aqueous Si-N bond scission in Si(SiH₃)₂(NH₂)-NHSiH₃, a silicon-rich nitride cluster, by H₃PO₄, 3 further explicit waters, etchant at 1 mol/L, associative path
functional: r2SCAN-D4/SMD//B3LYP-D4
remark: this method missed its lab check; the change with temperature is unreliable; rough, as its top isn't a saddle; ωB97M-V's Si-N barriers are far below those from measured etch rates
log10 of the Eyring rate per bond in s⁻¹ (80 °C, 1 mol/L of etchant): 9.0
log10 of the Eyring rate per bond in s⁻¹ (160 °C, 1 mol/L of etchant): 7.9

the aqueous cleavage of the Ta-O bond of TaO(OH)2-OTaO(OH)2 (a cluster model of Ta2O5) by HF, 4 further explicit waters, etchant at 1 mol/L, a path on which the metal first binds the new group
functional: ωB97M-V/C-PCM//B3LYP-D4
remark: this method missed its lab check; the change with temperature is unreliable; the vibrations don't confirm a saddle; the metal has fewer neighbors than in many solids, so may react far more easily than its film; the metal may hold too few waters; ωB97M-V's barriers on metals are below measured ones; forms with a further bridge, which can be much lower, were left out
log10 of the Eyring rate per bond in s⁻¹ (80 °C, 1 mol/L of etchant): -0.3

aqueous reaction Si(NH₂)(OH)₂-NH₂ + H₃PO₄ + H₃O⁺ (Si–N cleavage, silicon nitride cluster model), 3 further explicit waters, etchant at 1 mol/L, its parts already together, associative path
functional: LC-ωPBE-D3(BJ)/SMD//B3LYP-D4
remark: this method missed its lab check; the change with temperature is unreliable; ωB97M-V's Si-N barriers are far below those from measured etch rates
log10 of the Eyring rate per bond in s⁻¹ (80 °C, 1 mol/L of preassociated etchant): 7.6
log10 of the Eyring rate per bond in s⁻¹ (160 °C, 1 mol/L of preassociated etchant): 8.9

aqueous cleavage of the Si-As bond of SiF3-AsH2 (a cluster model of arsenic-doped silicon) by water, 3 further explicit waters, in pure water, associative path
functional: PBE0-D3(BJ)/SMD//B3LYP-D4
remark: this method missed its lab check; the change with temperature is unreliable
log10 of the Eyring rate per bond in s⁻¹ (80 °C, in pure water): 5.0
log10 of the Eyring rate per bond in s⁻¹ (160 °C, in pure water): 4.9